DFT results

| formula | space group | case | functional | result |
|---|---|---|---|---|
| MgAsP | #24 | 1/1 superlattice | LDA | bulk modulus 42 GPa |
| Ba6S5 | C2/m | - | PBEsol | calculated band gap 0.00 eV |